MgCN2 (space group R-3m) by N12 → relative total energy (P63/mmc phase taken as zero) -0.62 meV per atom
SnCu (space group R-3m) by DFT-HSE06 (remark: doubtful: it includes the strain energy of another functional's geometry) → relative total energy (P63/mmc phase taken as zero) 145.1 meV per atom
VIr3 (space group Pmmn) by TPSS (remark: doubtful: it includes the strain energy of another functional's geometry) → relative total energy (P63/mmc phase taken as zero) 53.31 meV per atom
BN (space group P63/mmc), started as NiAs type by r2SCAN+rVV10 → relative total energy (P63/mmc phase taken as zero) 1886 meV per atom
AuSn (space group Cmcm) by MACE-MPA-0 (machine-learned potential) (remark: doubtful: it relaxed to a cell whose proportions differ from the given one's by over 8%) → relative total energy (P63/mmc phase taken as zero) 14.56 meV per atom